First-principles data

Compound  Case  Theory  Remark  Result
(101) face of alpha-cristobalite SiO₂ carrying 4.9 hydroxyls per square nanometre as single silanols  C atom (in C6H19N3OTa; bonded to 3 H and N; one of 6 alike) of the adsorbed product of the step O-Ta(NMe2)4* + H2O → O-Ta(NMe2)3(OH)* + HNMe2 (earlier: Ta(NMe2)5 binds at O-H and loses NMe2 as HNMe2), surface coverage 0.61 nm⁻²  r2SCAN ΔSCF on r2SCAN+rVV10 geometries  its lab check passed, but had no case like this; the product may have lower forms  C 1s core-level binding energy (CLBE, from the surface's pre-adsorption vacuum level, aligned to one measured peak) 291.26 eV
bare (0001)-oriented ruthenium surface  C atom (in C5H4; bonded to H and 2 C, and to Ru of the surface; C-C 1.47 to 1.48 Å, C-surface Ru 2.10 Å; one of 2 alike) of the adsorbed product of the step C5H5* → C5H4* + H* (earlier: Cp is adsorbed alone), surface coverage 0.99 nm⁻²  PBEsol ΔSCF on r2SCAN+rVV10 geometries  its lab check passed, but had no case like this; the product may have lower forms  E_B(C 1s) (E_F = 0, calibrated to one experimental line) 283.78 eV
bare monoclinic HfO2(-111)  C atom (in C5HF6O2; bonded to 3 F and C; C-F 1.32 to 1.38 Å, C-C 1.53 Å) of reacted hexafluoroacetylacetone (enol) (split into C5HF6O2 (on Hf) and H (on O)), coverage 0.76 per nm²  PBEsol ΔSCF on r2SCAN+rVV10 geometries  its lab check passed, but had no case like this; other products may be lower; less sure, as electrons probably drifted into a level that the hole pulls down  C 1s core-level binding energy (CLBE, from the surface's pre-adsorption vacuum level, aligned to one measured peak) 297.89 eV